Calculated properties

Calculations on the (100) surface of Sc2SiS (I41/amd) with r2SCAN meta-GGA yield a surface formation energy of 0.79 J/m2.